Simulation summary

compound; symmetry; case; method; remark; result
zinc-blende InAs; -; Mn substituting for In (Mn_In), charge state -1, 5 unpaired electrons, free-carrier scattering neglected, defect concentration 1 × 10²⁰ cm⁻³; r2SCAN + T-matrix and Boltzmann transport; "this method missed its lab check on dopants that give free carriers; leaves out scattering by the defect's spin or reorientation; the change in the bonds probably reaches beyond the atoms calculated; the host's gap nearly or wholly closes in this functional"; "mean phonon-defect scattering rate at 0.5 THz (mass perturbation only) 0.017 ns⁻¹; mean phonon-defect scattering rate at 1 THz (mass perturbation only) 0.40 ns⁻¹; mean phonon-defect scattering rate at 1.5 THz (mass perturbation only) 5.2 ns⁻¹; mean phonon-defect scattering rate at 2 THz (mass perturbation only) 20 ns⁻¹"
β-Si3N4; -; Pb substituting for Si (Pb_Si), neutral defects at 1e20 cm⁻³; r2SCAN + T-matrix and Boltzmann transport; "this method missed its lab check; this method makes the pure crystal's conductivity far too high"; "mean phonon-defect scattering rate at 2 THz (mass perturbation only) 9.5 ns⁻¹; mean phonon-defect scattering rate at 3 THz (mass perturbation only) 140 ns⁻¹; mean phonon-defect scattering rate at 4 THz (mass perturbation only) 500 ns⁻¹; mean phonon-defect scattering rate at 6 THz (mass perturbation only) 130 ns⁻¹; mean phonon-defect scattering rate at 8 THz (mass perturbation only) 82 ns⁻¹; mean phonon-defect scattering rate at 12 THz (mass perturbation only) 71 ns⁻¹"
sapphire (Al2O3); -; Fe substituting for Al (Fe_Al), charge state +1, 2 unpaired electrons, free-carrier scattering neglected, defect concentration 1 × 10²⁰ cm⁻³; HSE06 (partly with r2SCAN force constants) + T-matrix and Boltzmann transport; "the same calculation in r2SCAN missed its lab check on dopants that give free carriers; leaves out scattering by the defect's spin or reorientation; the change in the bonds probably reaches beyond the atoms calculated"; "mean phonon-defect scattering rate at 2 THz (mass perturbation only) 0.093 ns⁻¹; mean phonon-defect scattering rate at 3 THz (mass perturbation only) 0.58 ns⁻¹; mean phonon-defect scattering rate at 4 THz (mass perturbation only) 2.5 ns⁻¹; mean phonon-defect scattering rate at 6 THz (mass perturbation only) 43 ns⁻¹; mean phonon-defect scattering rate at 8 THz (mass perturbation only) 71 ns⁻¹; mean phonon-defect scattering rate at 12 THz (mass perturbation only) 32 ns⁻¹"
ZnInGaO4; #160; Fe substituting for Zn (Fe_Zn), ordered structure, charge state +1, 5 unpaired electrons, free-carrier scattering neglected, defect concentration 1 × 10²⁰ cm⁻³; HSE06 (partly with r2SCAN force constants) + T-matrix and Boltzmann transport; "the same calculation in r2SCAN missed its lab check on dopants that give free carriers; leaves out scattering by the defect's spin or reorientation; the real, disordered material conducts heat much less well"; mean phonon-defect scattering rate at 1.5 THz (mass perturbation only) 0.011 ns⁻¹
β-Ga2O3; -; Ir substituting for Ga (Ir_Ga), 1 × 10²⁰ charge-neutral defects per cm³ on octahedral gallium sites; r2SCAN + T-matrix and Boltzmann transport; this method missed its lab check; "mean phonon-defect scattering rate at 1.5 THz (mass perturbation only) 2.0 ns⁻¹; mean phonon-defect scattering rate at 2 THz (mass perturbation only) 12 ns⁻¹; mean phonon-defect scattering rate at 3 THz (mass perturbation only) 90 ns⁻¹; mean phonon-defect scattering rate at 4 THz (mass perturbation only) 53 ns⁻¹; mean phonon-defect scattering rate at 6 THz (mass perturbation only) 27 ns⁻¹"